1. isolated neutral La–La diatomic system, lowest electronic state found, relative to the separate atoms: scalar-relativistic MP2 (remark: not checked against measurements; less sure, as one determinant describes the pair poorly) interaction energy (1.3 Å apart) 116.9 eV
2. pair of neutral Zr and Os atoms in vacuum, lowest electronic state found, relative to the separate atoms: scalar-relativistic Hartree-Fock (remark: not checked against measurements) interaction energy (0.35 Å apart) 10236.1 eV, interaction energy (0.4 Å apart) 7034.4 eV, interaction energy (0.45 Å apart) 4932.7 eV, interaction energy (0.5 Å apart) 3480.6 eV, interaction energy (0.6 Å apart) 1850.0 eV, interaction energy (0.7 Å apart) 1063.3 eV
3. pair of neutral Mg and Cl atoms in vacuum, lowest electronic state found, relative to the separate atoms: scalar-relativistic Hartree-Fock (remark: not checked against measurements) interaction energy (0.9 Å apart) 82.92 eV, interaction energy (1 Å apart) 58.02 eV, interaction energy (1.1 Å apart) 40.93 eV, interaction energy (1.2 Å apart) 28.15 eV, interaction energy (1.3 Å apart) 18.40 eV, interaction energy (1.4 Å apart) 11.24 eV
4. pair of neutral Si and Zn atoms in vacuum, lowest electronic state found, relative to the separate atoms: scalar-relativistic CCSD(T) (remark: not checked against measurements) interaction energy (0.5 Å apart) 820.0 eV, interaction energy (0.6 Å apart) 480.8 eV, interaction energy (0.7 Å apart) 278.9 eV, interaction energy (0.8 Å apart) 161.8 eV, interaction energy (0.9 Å apart) 97.55 eV, interaction energy (1 Å apart) 61.57 eV
5. pair of neutral B and Rh atoms in vacuum, lowest electronic state found, relative to the separate atoms: scalar-relativistic PBE0 (remark: not checked against measurements) interaction energy (0.4 Å apart) 884.6 eV, interaction energy (0.45 Å apart) 637.9 eV, interaction energy (0.5 Å apart) 471.8 eV, interaction energy (0.6 Å apart) 270.5 eV, interaction energy (0.7 Å apart) 157.8 eV, interaction energy (0.8 Å apart) 89.85 eV
6. an isolated pair of neutral Zn and Bi atoms, lowest electronic state found, relative to the separate atoms: scalar-relativistic LDA (remark: not checked against measurements) interaction energy (0.35 Å apart) 8651.7 eV, interaction energy (0.4 Å apart) 5959.7 eV, interaction energy (0.45 Å apart) 4220.8 eV, interaction energy (0.5 Å apart) 3021.6 eV, interaction energy (0.6 Å apart) 1596.2 eV, interaction energy (0.7 Å apart) 903.3 eV
7. pair of neutral Al and Ir atoms in vacuum, lowest electronic state found, relative to the separate atoms: scalar-relativistic LDA (remark: not checked against measurements) interaction energy (0.25 Å apart) 9375.1 eV, interaction energy (0.3 Å apart) 5982.5 eV, interaction energy (0.35 Å apart) 4013.5 eV, interaction energy (0.4 Å apart) 2795.9 eV, interaction energy (0.45 Å apart) 1990.1 eV, interaction energy (0.5 Å apart) 1437.9 eV
8. pair of neutral Al and Ti atoms in vacuum, lowest electronic state found, relative to the separate atoms: scalar-relativistic ωB97M-V (remark: not checked against measurements) interaction energy (0.15 Å apart) 10033.8 eV, interaction energy (0.2 Å apart) 5739.3 eV, interaction energy (0.25 Å apart) 3618.5 eV, interaction energy (0.3 Å apart) 2472.8 eV, interaction energy (0.35 Å apart) 1731.2 eV, interaction energy (0.4 Å apart) 1211.1 eV